Calculated properties

| formula | symmetry | system | method | remark | result |
|---|---|---|---|---|---|
| rutile GeO2 (P42/mnm) with a 6.25% W fraction on the Ge sublattice (2.2×10²¹ cm⁻³) | - | periodic array of neutral dopants, at the undoped r2SCAN lattice, site symmetry mmm, no spin-orbit coupling | r2SCAN | not checked against measurements; another form is close in energy, and other methods may prefer it; one dopant per cell can't show mixed charge states; dopant states pin the Fermi level, so the carrier count is an estimate | number of delocalised electrons contributed per dopant 0.02 |
| δ-ZnCl2(100) | - | reaction Zn(OH)* + Cl* → Zn vacancy + ZnCl(OH)(g) at a top Zn atom (originally bonded to 4 Cl), 1.82 nm² cell | RPBE//r2SCAN+rVV10 | not checked against measurements | etch product desorption energy 1.74 eV |
| amorphous Ga-Zn-O with Ga:Zn = 1:1 | - | O atom (neighbours Ga at 1.87 Å (which has 4 O), Ga at 1.88 Å (2 O), Zn at 1.93 Å (4 O); 2.73 Å from the defect) at an O vacancy holding one H (charge -1; as H on metal; the missing O was bonded to 2 Ga and 2 Zn; nearest metals Ga at 1.1 Å, Ga at 1.7 Å, Zn at 2.3 Å, Zn at 2.4 Å and Zn at 3.5 Å) | r2SCAN | such values missed their lab check; a learned potential made the glass; metals trap two of the electrons | nuclear quadrupole coupling constant C_Q of ¹⁷O 5.79 MHz; EFG asymmetry parameter η 0.58 |
| zincblende ZnSe | - | aluminum substituting for zinc, in its lowest form at each charge | r2SCAN | not checked against measurements | diagonal component of the isotropic elastic dipole tensor, P11 = P22 = P33 (charge state +1, EF at VBM, positive for lattice expansion) 1.7 eV |
| amorphous Ga-Zn-O with Ga:Zn = 5:1 | - | Zn atom (bonded to 5 O at 1.91 to 2.45 Å), defect-free, quenched sample 3 | r2SCAN with semicore states | such values missed their lab check; a learned potential made the glass | ⁶⁷Zn quadrupole coupling C_Q (eQV_zz/h) 19.4 MHz |
| OH⁻-induced Si–N bond scission at the Si(NH2)2-NH unit of the silicon nitride model ring Si(NH2)2NH(SiH2NH)3 in water | - | 3 further explicit waters, etchant at 1 mol/L, an alternative to the lowest path found, associative path | PBE0-D3(BJ)/SMD//B3LYP-D4 | this method missed its lab check; ωB97M-V's Si-N barriers are far below those from measured etch rates | free energy of activation ΔG_act (25 °C, max. rise from reactants or any prior minimum) 80.4 kJ mol⁻¹ |
| electron-induced dipolar dissociation of gaseous MoF2Cl4 into F⁻ and MoFCl4⁺ | - | - | CCSD(T)//ωB97X-D3(BJ) | not checked against measurements; some of this molecule's thresholds have a large triples correction | thermodynamic threshold (T = 0 K) 8.84 eV |
| monoclinic ZrO2 | P21/c | Cd on Zr's site, net spin 1 μB at charge +1 and 0 μB at charge 0 | DD-r2SCAN | the same atoms are lower as another defect; the host also self-traps holes; such values missed their lab check | optical ionization energy (vertical) for hole detrapping from charge +1 2.44 eV |